DFT results

* tetragonal Hf2Ge (#140), Pd_Ge defect, doped with 12.5% palladium: PBEsol near-Fermi-level density of states (DOS, window half-width ≈ 0.4 eV) 0.625 states/eV per atom
* tetragonal Ca3LaPd4 (#123), Sr_La defect, site fraction 1/4: PBEsol near-Fermi-level density of states (DOS, window half-width ≈ 0.4 eV) 0.356 states/eV per atom
* (100) tetragonal Pd4Au3Al surface (#139), d_slab = 8.2 Å: r2SCAN+D3(BJ) workfunction 4.97 eV
* Nb2Si3C5 (P3m1), neutral C vacancy (site 1 of 5), 40-atom cell, from the pure elements: PET-MAD-S 1.6 (machine-learned potential) formation enthalpy 3.23 eV